DFT results

[PET-OMAD-S+D3(BJ) (machine-learned potential)] GaAl₂As₃ [P3m1], uniaxial [1-100] strain of +0.8%: E(ε) − E(0) = 0.417 meV/atom, uniaxial stress σ (positive in tension) = 0.771 GPa
[DFT-PBEsol] Pt₄S₃Se₃Te₂ [Pm], under uniaxial strain of +1.6% in the [010] direction, other dimensions fixed: E(ε) − E(0) = 2.782 meV/atom, uniaxial stress σ (positive in tension) = 2.758 GPa
[MACE-MPA-0 (machine-learned potential)] Au5Cu3Sn8 [C2/m], +1.5% biaxial strain in the (001) plane, other dimensions held: E(ε) − E(0) = 4.568 meV/atom, ⟨σ_∥⟩ (tension positive) = 2.103 GPa
[rev-vdW-DF2] TaMo [R-3m], +1.5% equibiaxial strain in (0001) (remark: doubtful): E(ε) − E(0) = 7.458 meV/atom
[DFT-PBE] TaO₂F (tantalum dioxyfluoride) [P4₂/mmc], +1.5% equibiaxial strain in (001): E(ε) − E(0) = 9.143 meV/atom, ⟨σ_∥⟩ (tension positive) = 6.501 GPa
[DFT-r2SCAN] Na₃AgO [Pm-3m], -2.4% equibiaxial strain in (001): E(ε) − E(0) = 5.684 meV/atom, ⟨σ_∥⟩ (tension positive) = -2.099 GPa
[DFT-PBE] ZrMo2O8 [C2/c], +1.5% biaxial strain in the (010) plane: E(ε) − E(0) = 2.963 meV/atom, ⟨σ_∥⟩ (tension positive) = 2.478 GPa
[PET-OMat-S (machine-learned potential)] ZrAl₂Sn [Pmm2], uniaxial [100] strain of -2%: E(ε) − E(0) = 3.643 meV/atom, uniaxial stress σ (positive in tension) = -2.798 GPa
[PET-MAD-S 1.6+D3(BJ) (machine-learned potential)] Ga₄TeSeS₂ [P3m1], -3% equibiaxial strain in (0001): E(ε) − E(0) = 17.09 meV/atom, ⟨σ_∥⟩ (tension positive) = -3.978 GPa
[DFT-PBE] rock-salt titanium nitride [Fm-3m], uniaxial [001] strain of +1% (remark: doubtful: it includes the strain energy of another functional's geometry): E(ε) − E(0) = -1.636 meV/atom
[DFT-PBE] Al₂NP [P-4m2], +0.8% equibiaxial strain in (110): E(ε) − E(0) = 1.148 meV/atom, ⟨σ_∥⟩ (tension positive) = 1.489 GPa
[DFT-r2SCAN] HfZr₂TiO₈ [Cm], under uniaxial strain of -3.6% in the [100] direction, other dimensions fixed: E(ε) − E(0) = 13.09 meV/atom, uniaxial stress σ (positive in tension) = -8.198 GPa
[PET-OMat-S (machine-learned potential)] WRuP₂ [Pmn2₁], +4.5% [100]/[001] shear strain: E(ε) − E(0) = 9.088 meV/atom, shear stress = 4.681 GPa
[DFT-PBE] La₃YO₆ [P3m1], uniaxial [1-100] strain of -3%: E(ε) − E(0) = 2.667 meV/atom, uniaxial stress σ (positive in tension) = -2.003 GPa
[DFT-PBE] pilsenite (Bi4Te3) [R-3m], -1.5% biaxial strain in the (0001) plane: E(ε) − E(0) = 3.006 meV/atom, ⟨σ_∥⟩ (tension positive) = -0.896 GPa
[r²SCAN+rVV10] ordered Ge₂.₅Si₀.₅N₄ [R-3m], +3% equibiaxial strain in (0001) (remark: doubtful: it includes the strain energy of another functional's geometry): E(ε) − E(0) = 30.63 meV/atom
[DFT-PBE] TiGeSi [F222], uniaxial [001] strain of +3% (remark: doubtful): E(ε) − E(0) = 13.22 meV/atom
[DFT-PBEsol] HfZrGe2O8 [I-4], -4.5% uniaxial strain along [001], other dimensions held: E(ε) − E(0) = 25.23 meV/atom, uniaxial stress σ (positive in tension) = -18.10 GPa
[DFT-PBEsol] ordered Hf₀.₅Zr₀.₅O₂ [P-4m2], -1% equibiaxial strain in (001): E(ε) − E(0) = 4.403 meV/atom, ⟨σ_∥⟩ (tension positive) = -6.125 GPa
[Stillinger-Weber (force field)] Hg2SSe [Cm], +2.4% biaxial strain in the (001) plane: E(ε) − E(0) = 7.752 meV/atom, ⟨σ_∥⟩ (tension positive) = 1.912 GPa
[PET-OMAD-S (machine-learned potential)] Ba2LaTaO6 [C2/m], -1% biaxial strain in the (001) plane: E(ε) − E(0) = 1.231 meV/atom, ⟨σ_∥⟩ (tension positive) = -1.245 GPa
[DFT-PBEsol] LaBi₂ [Cmce], +2% equibiaxial strain in (010): E(ε) − E(0) = 7.928 meV/atom, ⟨σ_∥⟩ (tension positive) = 1.996 GPa
[MACE-MPA-0 (machine-learned potential)] ordered Ge₀.₂₅Si₀.₇₅O₂ [Cmmm], +0.5% equibiaxial strain in (001): E(ε) − E(0) = 0.550 meV/atom, ⟨σ_∥⟩ (tension positive) = 2.064 GPa
[MACE-MPA-0 (machine-learned potential)] sigma-phase Ta₂Al, uniaxial [110] strain of -1%: E(ε) − E(0) = 1.229 meV/atom, uniaxial stress σ (positive in tension) = -2.293 GPa
[SevenNet-0 (machine-learned potential)] RuCo₅ [P2/m], uniaxial [010] strain of -0.5%: E(ε) − E(0) = 0.113 meV/atom, uniaxial stress σ (positive in tension) = -0.664 GPa
[DFT (LDA)] Nb₂W₃C₂N₃ [Pm], ε_biax = +3% in the (010) plane, all other strains zero (remark: doubtful): E(ε) − E(0) = 49.19 meV/atom
[DFT-PBEsol] Cd2STe [P3m1], +3% biaxial strain in the (0001) plane, other dimensions held: E(ε) − E(0) = 16.43 meV/atom, ⟨σ_∥⟩ (tension positive) = 2.817 GPa
[PET-MAD-S 1.6 (machine-learned potential)] L11 NiCu, uniaxial [1-100] strain of -0.8%: E(ε) − E(0) = 0.473 meV/atom, uniaxial stress σ (positive in tension) = -1.776 GPa
[MACE-MPA-0 (machine-learned potential)] TiAl₃C₃ [P6₃/mmc], -1% equibiaxial strain in (0001): E(ε) − E(0) = 3.413 meV/atom, ⟨σ_∥⟩ (tension positive) = -5.070 GPa
[PBEsol+D3(BJ)] MoSTe, sheet, -1% uniaxial strain along a shortest lattice vector: E(ε) − E(0) = 1.184 meV/atom, uniaxial membrane stress (negative in compression) = -1.241 N/m
[rigid-ion Morse (force field)] Sc₂GeSiO₇ [Cm], +1.5% equibiaxial strain in (001): E(ε) − E(0) = 3.344 meV/atom, ⟨σ_∥⟩ (tension positive) = 2.904 GPa
[PBE+D3] sphalerite zinc telluride, -1.5% equibiaxial strain in (001): E(ε) − E(0) = 2.639 meV/atom, ⟨σ_∥⟩ (tension positive) = -0.996 GPa